First-principles data

We ran rev-vdW-DF2//r2SCAN+rVV10 on the etch step *Hf + *NH2 + HCl(g) + H2O(g) → *Hf-Cl + H2O(g) + NH3(g) (HCl turning NH2 into NH3, with H2O as the proton's relay) on monoclinic HfO₂(001) after amination, with 3.8 bridging NH₂ and 3.8 bridging OH per nm² (1.06 nm² surface cell) (remark: not checked against measurements; a better way to the gas may need less; the surface is metastable, as it has a lower form) and found that its desorption energy of the two gaseous products together is 1.40 eV.

When the gas-phase dissociative electron attachment e⁻ + GaH2(OSiMe3) → GaH2 + OSiMe3⁻ is calculated with B2GP-PLYP-D3(BJ)//ωB97X-D3(BJ) (remark: not checked against measurements), the thermodynamic energy threshold E_thr at 0 K is 1.94 eV.

We ran r2SCAN-D4//ωB97X-D3(BJ) on SOF₃⁺ formation from gas-phase SOF₄ (e⁻ + SOF₄ → SOF₃⁺ + F + 2e⁻) (remark: not checked against measurements) and found that its thermodynamic energy threshold E_thr at 0 K is 12.43 eV.

When the gas-phase reaction Sn(OiPr)2 → Sn(OiPr) + OiPr is calculated with ωB97M(2)//PBE0-D3(BJ) (remark: not checked against measurements), the bond-breaking enthalpy at 298 K is 357.1 kJ mol⁻¹.

When tetrakis(dimethylamido)hafnium adsorbed on a full inhibitor layer of acetic acid (bound by AcOH + OH* → C2H3O2* + H2O; 4.1 per nm²) on a-TiO₂ with a surface OH coverage of 4.1 per nm² (1.46 nm² supercell) is calculated with HSE06-D3(BJ)//r2SCAN+rVV10 (remark: not checked against measurements; one patch of a glass that a learned potential made), the molecular E_ads, negative for exothermic adsorption is -1.00 eV.

When HF attack on a Hf(OH)₃-OHf(OH)₃ cluster representing HfO₂ with Hf–O bond rupture in aqueous medium (explicit solvation by 3 further H2O, 1 mol dm⁻³ etchant, mechanism in which the metal first coordinates the new ligand) is calculated with PBE0-D3(BJ)/SMD//B3LYP-D4 (remark: this method missed its lab check; the metal has fewer neighbors than in many solids, so may react far more easily than its film; the metal may hold too few waters; ωB97M-V's barriers on metals are below measured ones; forms with a further bridge, which can be much lower, were left out), the overall free-energy barrier ΔG‡ (25 °C, largest climb from the reactants or any earlier minimum) is 49.6 kJ mol⁻¹ and the log10 of the Eyring rate constant per bond (s⁻¹) at 25 °C and 1 M etchant is 4.1.

We ran r2SCAN+rVV10 on Ti_Zn substitutional defect at the 180° DW on (213̄0) in wz-ZnO (kinked IDB*, kink spacing 2½ cells, migrating by kink motion, charge state +2, one defect per 89 Å² of wall) (remark: not checked against measurements; uncorrected for its images' field, which can attract the wall) and found that its E_b (wall step through the defect, easier direction) is 0.170 eV, its ΔE‡ of the domain-wall step through the defect, harder direction is 0.176 eV, its overall DW propagation barrier across the defect site (easier direction) is 0.634 eV and its largest overall uphill energy for the domain wall to get past the defect, harder of the two directions is 0.634 eV.

When the gas-phase dissociative ionization e⁻ + GeO(OH) → Ge(OH)⁺ + O + 2 e⁻ is calculated with ωB97M-V//ωB97X-D3(BJ) (remark: not checked against measurements), the thermodynamic energy threshold E_thr at 0 K is 10.80 eV.

When the gas-phase reaction CH3C(O)OH + Si(NH2)(OSiH3)3 → NH3 + Si(OSiH3)3(OC(O)(CH3)) (second reactant: a molecular model of an amino group on oxide; surface modeled: silicon oxynitride) is calculated with ωB97X-D3(BJ), the length of the reacting H–O bond in the first reactant is 0.97 angstrom, the Mayer's bond order for the reacting hydrogen-oxygen bond in the first-listed reactant is 0.95, the Si–N interatomic distance for the bond undergoing reaction in the second reactant is 1.70 angstrom, the Mayer bond order (MBO) of the reactive Si–N bond in the second reactant is 1.31 and the Si Hirshfeld charge (reaction site, second reactant) is 0.58 e.

When the reaction HfCl4 → HfCl3* + Cl* at a full inhibitor layer of acetylacetone (enol) (bound by Hacac → C5H7O2* + ½ H2; 3.4 per nm²), less one molecule per cell, on TiN (100), bare (1.78 nm² supercell) is calculated with r2SCAN+rVV10 (remark: not checked against measurements; the top may be a constrained point on the way into the layer), the transition-state energy relative to the separated reactants is -1.12 eV and the ΔE_TS = E_TS(with inhibitor) − E_TS(without inhibitor), best site on each surface is 0.93 eV.

We ran LDA on rock salt GaN with Si on 18.8% of the cation sites and compensating vacancies on 6.25% of the cation sites (stress-free, one quasi-random Ga36Si9N48 cell) (remark: the same calculation in r2SCAN+rVV10 missed its lab check) and found that its relative energy (wurtzite phase = 0) is 681.4 meV per formula unit.

We ran ωB97X-D3(BJ) on the formation of Ga(SiCl₂F)F₂ from GaF₃ and SiCl₂ via gas-phase insertion and found that its ΔS_r(T = 298 K, P = 1 bar) is -142.4 J/(mol K) and its ZPE contribution to the enthalpy of reaction is 7.0 kJ mol⁻¹.

We ran RPBE on r2SCAN geometries on Ta on Ru's site at the I2 stacking fault on (0001) in Ru [P6₃/mmc] (remark: not checked against measurements) and found that its ΔE_seg (site adjacent to the fault plane, nearest position, negative = segregation favored) is -0.263 eV.

We ran r2SCAN on Al_In-H complex near the a-HfO₂/a-In₂O₃ interface (in the amorphous In₂O₃, 6.7 Å away from interface 1) (remark: one site in one model; not checked against measurements) and found that its passivation energy with respect to molecular H₂ for E_F at midgap of amorphous In₂O₃ (exothermic < 0) is -1.87 eV.

When the (101) surface of non-polar orthorhombic (Pbcn) Hf0.5Zr0.5O2 (bare, lowest termination found) is calculated with r2SCAN+rVV10 (remark: not checked against measurements), the surface energy is 1.79 J/m².

We ran PBEsol ΔSCF on r2SCAN+rVV10 geometries on a surface Mo atom (bonded to 2 O, H and 10 Mo; 1.1 Å below the adsorbate-free surface's top heavy atom; one of 2 alike) beside reacted AsH3 (split into AsH (on Mo) and 2 × H (on Mo)) on Mo(110), with half a layer of O in threefold hollows (2×1) (coverage 0.89 per nm²) (remark: its lab check passed, but had no case like this; other products may be lower) and found that its Mo 3d5/2 binding energy (referenced to the Fermi level, calibrated to one measured line) is 228.28 eV and its Mo 3d5/2 relative binding energy (substrate line set to zero) is 0.38 eV.

When an isolated pair of neutral O and Na atoms (lowest electronic state found, classical scattering by the repulsive part of the potential, by centre-of-mass energy) is calculated with scalar-relativistic CCSD(T) (remark: not checked against measurements; less sure, as one determinant describes the pair poorly), the transport cross-section σ_tr at E = 100 eV is 1.67 Å², the transport cross-section σ_tr at E = 300 eV is 0.870 Å², the transport cross-section σ_tr at E = 1000 eV is 0.380 Å² and the transport cross-section σ_tr at E = 3000 eV is 0.140 Å².

When the helium–magnesium neutral-atom pair in isolation (lowest-energy state found, separate α and β spatial orbitals) is calculated with scalar-relativistic LDA (remark: unlike r2SCAN's), the net unpaired electron count at an internuclear distance of 0.1 Å is 0.00, the net unpaired electron count at an internuclear distance of 0.125 Å is 0.00, the net unpaired electron count at an internuclear distance of 0.15 Å is 0.00 and the net unpaired electron count at an internuclear distance of 0.45 Å is 0.00.

We ran r2SCAN-D4//ωB97X-D3(BJ) on gaseous MoF5(NCO) (name: pentafluoro(isocyanato)molybdenum) (remark: not checked against measurements; a structure keeps a stray imaginary mode) and found that its adiabatic electron affinity is 3.76 eV and its vertical detachment energy (VDE) of the anion is 3.95 eV.

We ran PBEsol on randomly placed interstitial O atoms in Mo₃Al [Pm3̄n] (6.2 defects per 100 lattice sites) and found that its typical nearest-neighbour O–O separation is 2.96 angstrom, its typical interatomic distance from oxygen to the closest aluminum atom is 1.76 angstrom, its typical interatomic distance from oxygen to the closest molybdenum atom is 1.99 angstrom, its typical nearest-neighbour Al–Al separation is 4.15 angstrom, its typical interatomic distance from aluminum to the closest molybdenum atom is 2.69 angstrom and its typical nearest-neighbour Mo–Mo separation is 2.46 angstrom.

When one CO molecule in standard-density a-SiO₂ network prepared by the bond-switch technique is calculated with r2SCAN on r2SCAN+rVV10 geometries (remark: not checked against measurements; the glass is a bond-switching model), the median activation energy of permeability for 5 model cells (peak of the lowest-barrier path across the glass, gas-phase reference) is 0.90 eV and the overall diffusion barrier along the optimal minimum-energy path (MEP) through the glass, referenced to the lowest-energy site (5-cell median) is 0.97 eV.

When the step along [010] on the Al-ended (100) surface of RuAl [Pm3̄m] (non-reconstructed, one atomic layer in height) is calculated with PBEsol (remark: the same calculation in r2SCAN+rVV10 missed its lab check; not resolved from 1), the step energy per unit length normalized to that of the step along [011] is 1.03.

We ran r2SCAN + transition-state theory with r2SCAN vibrations on V_Al in ZrAl [Cmcm] (remark: this method missed its lab check on diffusion in compounds; uses lower magnetic states in which it wasn't relaxed) and found that its log10(D_defect,a / cm² s⁻¹) at 300 °C is -20.3.

When V_Ca-V_F in CaF₂ [Fm3̄m] (charge -1, atom: Ca with 7 F at 2.22 to 2.35 Å, 2.5 Å from the defect) is calculated with PBEsol ΔSCF on r2SCAN geometries (remark: such values missed their lab check, which had only other elements), the Ca 2p core-level shift (CLS) referenced to the ideal bulk crystal is -0.45 eV.

When the aqueous cleavage of the Ge-S bond of Ge(OH)3-SGeH3 (a cluster model of sulfur-passivated germanium) by HF with H3O⁺ (3 extra explicit H2O, [preassociated etchant] = 1 M, associative mechanism) is calculated with ωB97M-V/SMD//B3LYP-D4 (remark: this method missed its lab check), the overall free-energy barrier ΔG‡ (25 °C, largest climb from the reactants or any earlier minimum) is 69.3 kJ mol⁻¹ and the log10 of the pseudo-first-order Eyring rate constant per bond in s⁻¹ at 25 °C and 1 mol/L preassociated etchant is 0.7.

When the B(OH)⁺ + OH + 2e⁻ channel in electron ionization of gas-phase B(OH)₂ is calculated with B2GP-PLYP-D3(BJ)//ωB97X-D3(BJ) (remark: not checked against measurements), the thermodynamic energy threshold E_thr at 0 K is 13.78 eV.

When the tetragonal polymorph of Hf₀.₅Zr₀.₅O₂ (P42/nmc) with 12.5% of its cation sites taken by La and 12.5% by Nb (zero external stress, random alloy modelled by one Hf₁₂Zr₁₂La₄Nb₄O₆₄ SQS) is calculated with r2SCAN+rVV10 (remark: not checked against measurements), the minimum pseudocubic lattice parameter is 5.148 angstrom, the median of the three pseudocubic lattice parameters is 5.155 angstrom and the longest pseudocubic axis is 5.233 angstrom.

We ran rev-vdW-DF2 on an ordered monolayer of the carboxylic acid C19H38O2 (R-COOH → RCOO* + ½ H2, R = octadecyl) on bare Ag(111) (3.97 molecules per nm², 2 per cell) (remark: this kind of calculation missed its lab check; such tilts were far too large) and found that its average tail tilt angle from the surface normal is 49.5 deg.

When Fe_Ga in corundum-type Ga₂O₃ is calculated with HSE06 (remark: less sure for a partly filled d or f shell; the host's gap may be too narrow; this method missed its lab check), the acceptor level (-/0) above E_v is 3.87 eV and the acceptor level (-/0) below E_c is 0.77 eV. When Ga2O3 (β, C2/m) is measured, the defect level below the conduction band is 0.8 eV (single crystal, for Fe, acceptor, Fe on Ga site, E2 electron trap, approximate) and the defect level below the conduction band is 0.8 eV (for Fe, deep acceptor, mainly on octahedral Ga(II) site).

We ran HSE06-D3(BJ)//r2SCAN+rVV10 on the reaction Sc(HCOO)* + 2 F* → Sc vacancy + ScF2(HCOO)(g) at a top Sc atom (originally bonded to 5 F) on ScF3(100) at its fivefold site (1.62 nm² cell) (remark: not checked against measurements; the vacancy's form may be peculiar to r2SCAN+rVV10) and found that its energy required for desorption of the etch product is 6.19 eV.

When gaseous SiH3O⁺ (singlet, rearranged, cation of: siloxy radical) is calculated with ωB97X-D3(BJ), the smallest Si–H separation is 1.462 angstrom and the silicon–oxygen distance is 1.568 angstrom.

We ran RPBE//rev-vdW-DF2 on the decomposition of adsorbed RhO(chd) to adsorbed RhO and adsorbed 1,3-cyclohexadiene on Rh(111) (chd: 1,3-cyclohexadiene) (remark: DFT didn't follow the whole path) and found that its forward activation barrier from the adsorbed reactant is 1.25 eV.